{"formula": "cubic Laves phase LaPt2", "xc": "derived from r2SCAN and from the RPA on formation and cohesion (on PBEsol's orbitals)", "excess of the RPA's formation energy over the functional's [eV per atom]": 0.10}
{"formula": "Cs4Ag2Te3", "sg": "C2/c", "xc": "r2SCAN", "volume [Å³ per atom]": 49.3}
{"formula": "CoAlO3", "sg": "R-3", "xc": "r2SCAN", "computed least direct gap [eV]": 2.15}
{"formula": "Ni2MnF6", "sg": "P-421m", "xc": "a study of an altermagnet's splitting in HSE06 (with r2SCAN+U's k-mesh correction)", "mean altermagnetic splitting in HSE06 [eV]": 0.057}